[HISS] Fr2AsOF5 [I4mm], -0.8% uniaxial strain along [110]: effective mass of electrons = 0.55 m_0